Computed values

According to PET-OMAD-S (machine-learned potential), the neutral Zn vacancy (V$_{\mathrm{Zn}}$) (7-fold site) in trigonal Au$_3$Ca$_2$Zn$_6$ (space group P31m) (33-site supercell, all Δμ = 0 relative to the elemental phases) has an E$_{form}$ of 1.08 eV.
According to SCAN+rVV10, Pb substituting for Mn in rock-salt MnN (space group Fm-3m) (1 in 16) (remark: not the ground state; doubtful) has a total spin moment m$_s$ of the cell of 56.26 Bohr magnetons.
At the HSE06 level, cubic InNiPdZn(110) surface (space group F-43m) (6.5 Å thick layer) shows a N(E) within ~0.2 eV of E$_F$ of 0.374 states/eV per atom.
At the HSE06+D3(BJ) level, neutral Se on the Pt site (Se$_{\mathrm{Pt}}$) (site 2 of 2) in trigonal Pt$_3$Se$_{10}$Zr$_2$ (space group P-3m1) (45-site supercell, all Δμ = 0 relative to the elemental phases) (remark: doubtful: it includes the strain energy of another functional's geometry) shows an E$_{form}$ of 2.12 eV.
At the HSE06+D3(BJ) level, Ti substituting for Sc (4-fold site) in Sc2I3 (space group C2/m) (8.33% Ti) (remark: doubtful: the k-mesh, or the interpolation on it, may be too coarse) shows a computed maximum gap around the Fermi energy of 1.036 eV and a computed highest occupied to lowest unoccupied eigenvalue gap of 1.036 eV.
According to MACE-MPA-0 (machine-learned potential), an Ir-for-Os substitution (Ir$_{\mathrm{Os}}$) in monoclinic Cl$_6$HOs (space group C2/m) (1 in every 4 substituted) (remark: doubtful: it includes the strain energy of another functional's geometry) has an energy of substitution of 0.39 eV.
According to r2SCAN, the neutral Ir vacancy (V$_{\mathrm{Ir}}$) in D019 Ir$_3$W (space group P6$_3$/mmc) (simulation box of 24 atoms) has an average nearest-neighbor outward relaxation at the defect site of -0.034 Å and a maximum displacement of a host atom from its unrelaxed position of 0.075 Å.
At the MACE-MPA-0 (machine-learned potential) level, the neutral La vacancy (V$_{\mathrm{La}}$) in tetragonal Ag$_2$LaO$_4$ (space group I4$_1$/a) (28-site supercell, all Δμ = 0 relative to the elemental phases) shows an E$_{form}$ of 10.93 eV.
At the HSE06 level, a Ba-for-Cs substitution (Ba$_{\mathrm{Cs}}$) in orthorhombic Cs$_2$S$_2$Zn (space group Ibam) (1 in every 12 substituted) (remark: doubtful: the run may have ended in a false, metastable or unconverged electronic or spin state) shows a computed maximum gap around the Fermi energy of 3.474 eV, a total spin moment m$_s$ of the cell of 0.000 Bohr magnetons and a maximum local spin moment of 0.000 Bohr magnetons.
According to HSE06, trigonal ordered AlAs$_{0.25}$Sb$_{0.75}$(11-20) surface (space group P3m1) (8.5 Å thick layer) has a computed direct band gap of 1.912 eV.
At the HSE06 level, a Ni-for-Si substitution (Ni$_{\mathrm{Si}}$) (next to 3 Hf and 6 Pt) in monoclinic Hf$_3$Pt$_4$Si$_4$ (space group C2/m) (1 in every 12 substituted) shows a N(E) within ~0.4 eV of E$_F$ of 0.278 states/eV per atom.
At the optB88-vdW level, tetragonal AlHf$_8$(001) surface (space group I4/mmm) (6.4 Å thick layer) shows a work function Φ of 3.39 eV.
At the PET-MAD-S 1.6 (machine-learned potential) level, Ge substituting for Si in YAu2Si2 (space group I4/mmm) (1 in 10) shows an energy of substitution of 0.28 eV.
At the LDA level, tetragonal PdTa$_5$(110) surface (space group P4/mmm) (4.6 Å thick layer) shows a work function Φ of 4.52 eV.
According to HSE06, the (001) surface of BaPdGe (space group P213) (13.5 Å film) (remark: doubtful: it includes the strain energy of another functional's geometry) has a γ$_{surf}$ of 0.87 J/m2.
According to PET-OMat-S (machine-learned potential), tetragonal C$_4$NbZr$_4$(001) surface (space group I4/m) (7.0 Å thick layer) has a γ$_{surf}$ of 1.60 J/m2.
According to PBEsol, neutral Se on the Sn site (Se$_{\mathrm{Sn}}$) in rhombohedral Ag$_3$Se$_3$Sn (space group R-3) (simulation box of 28 atoms) has a N(E) within ~0.4 eV of E$_F$ of 0.286 states/eV per atom.
At the r2SCAN level, a P-for-O substitution (P$_{\mathrm{O}}$) in tetragonal Ba$_2$Ge$_2$OY$_2$ (space group I4/mmm) (1 in every 5 substituted) shows a unit-cell edge length a of 4.800 Å, a lattice constant c of 17.43 Å, an average distance from the impurity site to the 4 nearest atoms of 2.584 Å and a change in cell volume per atom of 3.923 %.
At the PET-MAD-S 1.6 (machine-learned potential) level, an Ag-for-In substitution (Ag$_{\mathrm{In}}$) (site 2 of 3) in tetragonal ordered CuIn$_{1.5}$Ga$_{0.5}$ (space group P-4m2) (1 in every 12 substituted) shows an energy of substitution of 0.28 eV.
At the HSE06 level, a neutral O vacancy (site 1 of 4) in HgB4O7 (space group Pmn21) (48-atom cell) (remark: doubtful: the moment doesn't fit the electron count, so bands are partly filled on this k-mesh) shows a computed maximum gap around the Fermi energy of 2.697 eV, a computed highest occupied to lowest unoccupied eigenvalue gap of 0.000 eV, a total spin moment m$_s$ of the cell of 1 Bohr magnetons and a maximum local spin moment of 0.430 Bohr magnetons.
According to HSE06, trigonal AlGa$_3$P$_2$Sb$_2$ (space group P3m1) has a N(E) within ~0.2 eV of E$_F$ of 0.015 states/eV per atom.
According to MACE-MPA-0 (machine-learned potential), the neutral Ga vacancy (V$_{\mathrm{Ga}}$) in hexagonal CaGa$_2$Rh$_3$ (space group P6/mmm) (36-site supercell, all Δμ = 0 relative to the elemental phases) has an E$_{form}$ of 2.73 eV.
At the r2SCAN level, a neutral Pt-on-Al antisite (next to 1 Cu and 3 Pt) in PtCuAl4 (space group C2/m) (36-atom cell) shows an average nearest-neighbor outward relaxation at the defect site of 0.096 Å and a maximum displacement of a host atom from its unrelaxed position of 0.162 Å.
At the r2SCAN level, the neutral Hg vacancy (V$_{\mathrm{Hg}}$) in monoclinic Cl$_8$Hg$_2$PdRb$_2$ (space group C2/m) (simulation box of 26 atoms) shows a computed maximum gap around the Fermi energy of 0.983 eV and a computed highest occupied to lowest unoccupied eigenvalue gap of 0.983 eV.
At the HSE06 level, Bi substituting for Mo in Ti4MoC4N (space group R-3m) (1 in 4) shows a N(E) within ~0.4 eV of E$_F$ of 0.255 states/eV per atom.
According to rev-vdW-DF2, a neutral Ti-on-Nb antisite in HfTi4NbN6 (space group P4mm) (48-atom cell) has a N(E) within ~0.4 eV of E$_F$ of 0.417 states/eV per atom.
According to HSE06, a Ge-for-In substitution (Ge$_{\mathrm{In}}$) in orthorhombic InMg$_2$N$_4$P (space group Pmn2$_1$) (1 in every 8 substituted) has a computed maximum gap around the Fermi energy of 2.077 eV, a computed highest occupied to lowest unoccupied eigenvalue gap of 0.705 eV, a total spin moment m$_s$ of the cell of 1 Bohr magnetons and a maximum local spin moment of 0.117 Bohr magnetons.
At the PBEsol level, trigonal FeO$_6$RaTe (space group P312) shows a maximum local spin moment of 1.629 Bohr magnetons.
At the PBEsol level, a Ta-for-Zr substitution (Ta$_{\mathrm{Zr}}$) in tetragonal Fe$_2$InZr$_2$ (space group P4/mbm) (1 in every 12 substituted) shows an energy of substitution of 0.70 eV.
At the PBEsol+DMFT level, Os substituting for Fe (next to 8 Fe) in Fe2Si (space group P-3m1) (1 in 24) shows a largest long-lived d-shell local moment in the paramagnetic state of 2.356 Bohr magnetons and a highest instantaneous on-site magnetic moment of the d electrons of 2.614 Bohr magnetons.
At the r2SCAN level, a Cd-for-Ag substitution (Cd$_{\mathrm{Ag}}$) in cubic AgBaPdSr (space group F-43m) (1 in every 8 substituted) shows a N(E) within ~0.4 eV of E$_F$ of 0.543 states/eV per atom.
At the PBEsol level, a Hf-for-Ti substitution (Hf$_{\mathrm{Ti}}$) in cubic Cu$_4$PtTi (space group F-43m) (1 in every 4 substituted) shows an energy of substitution of -0.71 eV.